DFT results

- MoO3, sheet: DFT-PBEsol E_vac − E_VBM 8.49 eV
- TiSnF8, sheet, +2% in-plane biaxial strain: optB86b-vdW E_vac − E_VBM 10.84 eV
- PdPtSe2S2, sheet, +2.25% uniaxial strain along a shortest lattice vector: DFT-PBE E_vac − E_VBM 5.37 eV
- WS2, sheet, -2% biaxial strain in its plane: DFT-r2SCAN E_vac − E_VBM 5.86 eV
- zirconium disulphide (ZrS2), sheet: DFT-r2SCAN E_vac − E_VBM 6.80 eV
- HfSSe, sheet, uniaxial strain of +1.6% parallel to the shortest primitive vector, no Poisson relaxation: DFT-HSE06 E_vac − E_VBM 6.35 eV
- ordered In0.375Ga0.625Se, sheet, -1% in-plane biaxial strain: DFT-PBE E_vac − E_VBM 5.83 eV
- AlPN2, sheet, +0.8% biaxial strain in its plane: PBE+D4 E_vac − E_VBM 5.87 eV
- germanium(II) selenide (GeSe), sheet, uniaxial strain ε_xx = +6%, x ∥ shortest lattice vector: DFT-PBEsol (remark: doubtful: the k-points may have missed a band edge, or a crossing of bands) E_vac − E_VBM 4.41 eV
- Sn3S4Se2, sheet: DFT-PBE E_vac − E_VBM 6.14 eV
- GeSSe, sheet, +1.5% in-plane biaxial strain: LAK (remark: doubtful) E_vac − E_VBM 6.73 eV
- WSeTe, sheet, +2.4% in-plane biaxial strain: DFT-PBEsol E_vac − E_VBM 4.95 eV
- tungsten(IV) selenide (WSe2), sheet: DFT-PBEsol E_vac − E_VBM 5.15 eV
- ordered WS0.5Se1.5, sheet: DFT-PBEsol (remark: doubtful) E_vac − E_VBM 5.09 eV
- ordered W0.5Mo0.5O3, sheet, uniaxial strain of +2.4% parallel to the shortest primitive vector, no Poisson relaxation: DFT-PBE (remark: doubtful) E_vac − E_VBM 8.09 eV
- ordered Sn0.5Ge0.5Te, sheet: DFT-PBE (remark: doubtful) E_vac − E_VBM 4.41 eV
- GeSb2Se4, sheet, uniaxially strained in-plane by +1%, normal to a shortest lattice vector: HSEsol (remark: doubtful) E_vac − E_VBM 5.12 eV
- GeBi2Se2Te2, sheet: HSE06@PBE (remark: doubtful) E_vac − E_VBM 6.00 eV
- CaSnO2, sheet, +1.6% in-plane biaxial strain: DFT-r2SCAN E_vac − E_VBM 4.05 eV
- Ga3TeSeS, sheet: DFT-PBE E_vac − E_VBM 5.40 eV
- GeSb2STe3, sheet: DFT-PBE (remark: doubtful) E_vac − E_VBM 4.93 eV
- dibismuth tritelluride (Bi2Te3), sheet: DFT-PBE E_vac − E_VBM 5.43 eV
- SnPt3S2Se6, sheet: RPBE E_vac − E_VBM 5.35 eV
- BaSn3O4, sheet: DFT-PBE (remark: doubtful) E_vac − E_VBM 5.15 eV
- ordered WSe1.5Te0.5, sheet: LDA+SOC (remark: doubtful) E_vac − E_VBM 5.22 eV
- MnBi2Te4, sheet: DFT-PBEsol E_vac − E_VBM 4.71 eV
- GST-124 (GeSb2Te4), sheet, uniaxial strain ε_xx = +4%, x ∥ shortest lattice vector: rSCAN (remark: doubtful) E_vac − E_VBM 4.84 eV
- WRe2S3Se3, sheet, +2% biaxial strain in its plane: DFT-r2SCAN (remark: doubtful) E_vac − E_VBM 4.81 eV
- HgZnCl4, sheet: DFT-PBEsol E_vac − E_VBM 7.37 eV
- HfSnS4, sheet: BLYP E_vac − E_VBM 6.28 eV
- HfZr2S6, sheet, uniaxially strained in-plane by +0.75%, normal to a shortest lattice vector: DFT (LDA) E_vac − E_VBM 6.52 eV
- HfSnSeS3, sheet, uniaxially strained in-plane by +0.8%, normal to a shortest lattice vector: revPBE E_vac − E_VBM 6.40 eV